orthorhombic TaMo2TiSi4 [Pmm2], V_Si⁰ center (next to 2 Mo, 6 Si, 2 Ta and 2 Ti), 32 atoms/cell / BLYP / DOS near EF (about ±0.4 eV) 0.560 states/eV per atom
tetragonal Pt3CoCa2Si4 [P-4m2], Co_Si⁰ center (site 2 of 3), 30 atoms/cell / r2SCAN / DOS near EF (about ±0.4 eV) 0.475 states/eV per atom / degree of spin polarisation around EF -2.51 % / largest atomic spin magnetic moment 1.949 μ_B
NiFe2Te2, Ga_Fe center in a sheet, sublattice concentration 1/8 / LDA / DOS near EF (about ±0.4 eV) 0.849 states/eV per atom / degree of spin polarisation around EF -26.04 % / largest atomic spin magnetic moment 2.405 μ_B
In3Ga3P4Sb2 [P1], neutral Sb interstitial, 36-atom cell / r²SCAN+D3(BJ)-ATM+SOC / DOS near EF (about ±0.4 eV) 0.115 states/eV per atom
tetragonal RuCeSi3 [I4mm] / PBEsol / DOS near EF (about ±0.4 eV) 1.605 states/eV per atom
PtGaAl4 [Fddd] / r2SCAN (remark: doubtful) / DOS near EF (about ±0.4 eV) 0.232 states/eV per atom
hexagonal Co3Si [P6_3/mmc] / AM05 / DOS near EF (about ±0.4 eV) 1.387 states/eV per atom
orthorhombic Ga3Co2Ba [Cmcm] / r2SCAN / DOS near EF (about ±0.4 eV) 0.733 states/eV per atom
orthorhombic TiNb2HfO8 [Imm2] / SCAN+rVV10 / DOS near EF (about ±0.4 eV) 0.563 states/eV per atom
Ca2Au3Zn4Al [P-4m2], neutral Zn vacancy (site 3 of 3), 30-atom cell / optB88-vdW / DOS near EF (about ±0.4 eV) 0.417 states/eV per atom
CaIr2Sn2 [P4/nmm], neutral Ir-on-Sn antisite (4-fold site), 30-atom cell / PBEsol / DOS near EF (about ±0.4 eV) 0.529 states/eV per atom
trigonal MnZr3Sc3As2 [P31m], Ta_Zr center, sublattice concentration 1/9 / PBEsol / DOS near EF (about ±0.4 eV) 1.070 states/eV per atom
orthorhombic PdTi5 [Cmmm], vanadium atom occupying a Ti lattice site (site 2 of 3), sublattice concentration 1/20 / PBEsol / DOS near EF (about ±0.4 eV) 1.413 states/eV per atom
tetragonal SnScBa2O6 [P4/mmm] / WC / DOS near EF (about ±0.4 eV) 0.705 states/eV per atom
Ni5As2 [C2/c], neutral Ni vacancy (11-fold site), 28-atom cell / r2SCAN / DOS near EF (about ±0.4 eV) 0.632 states/eV per atom
trigonal Pd9Ca3B2Ge [P-3], Cd_Ca center (12-fold site), sublattice concentration 1/9 / PBEsol / DOS near EF (about ±0.4 eV) 0.335 states/eV per atom
IrAl3 [P63/mmc], Co substituting for Ir, 25% Co / LAK / DOS near EF (about ±0.4 eV) 0.198 states/eV per atom
trigonal PtZrSe2Te2 [P3m1], Bi_Se center (next to 3 Zr), sublattice concentration 1/8 / rVV10 / DOS near EF (about ±0.4 eV) 0.285 states/eV per atom
ScFeRuCP [Cmc21] / vdW-DF2 / DOS near EF (about ±0.4 eV) 0.515 states/eV per atom
orthorhombic In8CoY2 [Cmmm] / HSE06 / DOS near EF (about ±0.4 eV) 0.332 states/eV per atom
rhombohedral InCuTe2 [R3m] / MVS / DOS near EF (about ±0.4 eV) 0.057 states/eV per atom
tetragonal GaIn3Mg12 [P4/mmm] / TM / DOS near EF (about ±0.4 eV) 0.411 states/eV per atom
Sn5Ge7 [Cm], Si substituting for Ge (site 2 of 7), 14.3% Si / PBEsol+SOC / DOS near EF (about ±0.4 eV) 0.107 states/eV per atom
tetragonal Pd9Hf2La [P4/mmm], vanadium atom occupying a Hf lattice site, sublattice concentration 1/4 / PBEsol / DOS near EF (about ±0.4 eV) 0.312 states/eV per atom / degree of spin polarisation around EF 49.42 % / net spin magnetisation per cell 1.027 μ_B / largest atomic spin magnetic moment 1.287 μ_B
MnCo2Ge [Fm-3m], In substituting for Ge, 1 in 8 / r2SCAN / DOS near EF (about ±0.4 eV) 0.439 states/eV per atom / degree of spin polarisation around EF 43.26 % / net spin magnetisation per cell 39.49 μ_B / largest atomic spin magnetic moment 3.289 μ_B
YGa [Cmcm] / HSE06 / DOS near EF (about ±0.4 eV) 0.548 states/eV per atom
hexagonal AlNb4C2P [P-6m2], Si_Al center, sublattice concentration 1/4 / r2SCAN / DOS near EF (about ±0.4 eV) 0.370 states/eV per atom
orthorhombic IrTaSi [Pnma], Pb_Ir center, sublattice concentration 1/8 / r2SCAN / DOS near EF (about ±0.4 eV) 0.401 states/eV per atom
tetragonal Al7CaSr2 [P-4m2] / PBEsol / DOS near EF (about ±0.4 eV) 0.441 states/eV per atom
tetragonal Zn4Sc3La [P4/mmm] / HSE06 / DOS near EF (about ±0.4 eV) 0.644 states/eV per atom
tetragonal AgNiLaSi2 [P4/nmm], V_La⁰ center, 30 atoms/cell / N12 / DOS near EF (about ±0.4 eV) 0.479 states/eV per atom
tetragonal Ga3PdPt4Sr2 [P-4m2] / PBEsol / DOS near EF (about ±0.4 eV) 0.424 states/eV per atom